1. rhombohedral MoWO6 (R3m): r2SCAN Bader volume averaged over W sites 9.1 Å³, Bader volume averaged over Mo sites 8.8 Å³, Bader volume averaged over O sites 15.0 Å³
2. orthorhombic MnCr2C (Cmcm): r2SCAN Bader volume averaged over Cr sites 10.2 Å³, Bader volume averaged over Mn sites 10.9 Å³, Bader volume averaged over C sites 9.4 Å³
3. trigonal AlGaPd4La2 (P-3m1): r2SCAN Bader volume averaged over La sites 22.1 Å³, Bader volume averaged over Pd sites 23.1 Å³, Bader volume averaged over Ga sites 17.3 Å³, Bader volume averaged over Al sites 11.5 Å³
4. hexagonal AlInSe3 (P61): r²SCAN+rVV10 Bader volume averaged over In sites 19.1 Å³, Bader volume averaged over Al sites 6.2 Å³, Bader volume averaged over Se sites 35.8 Å³
5. monoclinic IrMo3Ta6 (P21/m): r2SCAN Bader volume averaged over Ta sites 15.5 Å³, Bader volume averaged over Mo sites 17.6 Å³, Bader volume averaged over Ir sites 21.6 Å³
6. monoclinic CuFr4Sb2Cl12 (C2/m): r²SCAN+rVV10 Bader volume averaged over Fr sites 40.3 Å³, Bader volume averaged over Cu sites 11.3 Å³, Bader volume averaged over Sb sites 18.0 Å³, Bader volume averaged over Cl sites 30.7 Å³
7. Cs3Ce2PaSe6 (C2/m): r²SCAN+rVV10 Bader volume averaged over Cs sites 38.3 Å³, Bader volume averaged over Ce sites 22.3 Å³, Bader volume averaged over Pa sites 22.6 Å³, Bader volume averaged over Se sites 38.3 Å³
8. monoclinic Ta2Sr4O9 (P21/c): r2SCAN Bader volume averaged over Sr sites 16.4 Å³, Bader volume averaged over Ta sites 9.2 Å³, Bader volume averaged over O sites 14.6 Å³
9. orthorhombic CuPt2Y2 (Immm): r2SCAN Bader volume averaged over Y sites 15.4 Å³, Bader volume averaged over Pt sites 26.4 Å³, Bader volume averaged over Cu sites 16.8 Å³
10. orthorhombic TiCu3O4 (Pnnm): r²SCAN+U Bader volume averaged over Cu sites 13.5 Å³, Bader volume averaged over Ti sites 6.8 Å³, Bader volume averaged over O sites 11.6 Å³
11. tetragonal Bi4NbTi4 (I4/m): r2SCAN Bader volume averaged over Ti sites 12.8 Å³, Bader volume averaged over Nb sites 20.8 Å³, Bader volume averaged over Bi sites 34.6 Å³
12. trigonal Al6GaAg3 (P-3m1): r2SCAN Bader volume averaged over Ag sites 19.7 Å³, Bader volume averaged over Ga sites 18.5 Å³, Bader volume averaged over Al sites 14.5 Å³
13. Na2Sn3F8 (P1): r2SCAN Bader volume averaged over Na sites 8.7 Å³, Bader volume averaged over Sn sites 25.7 Å³, Bader volume averaged over F sites 16.4 Å³
14. monoclinic CoTi2Ge2 (C2/m): r2SCAN Bader volume averaged over Ti sites 10.8 Å³, Bader volume averaged over Co sites 14.4 Å³, Bader volume averaged over Ge sites 18.7 Å³
15. orthorhombic thallium(I) metavanadate (Pbcm): r2SCAN Bader volume averaged over Tl sites 27.1 Å³, Bader volume averaged over V sites 7.7 Å³, Bader volume averaged over O sites 16.2 Å³
16. Ba3SrLa2Te6 (C2/m): r²SCAN+rVV10 Bader volume averaged over Ba sites 29.4 Å³, Bader volume averaged over Sr sites 20.6 Å³, Bader volume averaged over La sites 25.1 Å³, Bader volume averaged over Te sites 50.0 Å³